First-principles data

When Mg2In2S5 (P-3m1) is calculated with r2SCAN meta-GGA (remark: or more), the hole effective mass in the heaviest direction is 50 m₀.

When Ca4Mg (P63/mmc) is calculated with r2SCAN meta-GGA, the magnetic moment per atom is 0.0 Bohr magnetons per atom.